DFT results

According to r²SCAN, BaP in Fm-3m has an E_f of -0.79 eV per atom. At the r2SCAN+rVV10 level, AgNbCl6 in P1 shows an E_f of -1.34 eV per atom.